Calculated properties

Formula & Symmetry & System & Functional & Result \\
\hline
(101) Mg$_4$SiGe surface & P4/mmm, #123 & 7.2 Å thin film & DFT-LDA & ionization potential (IP) 3.55 eV \\
HfCl$_4$ & P2/c, #13 & - & PBE0@PBE & calculated E$_{gap}$ 6.21 eV \\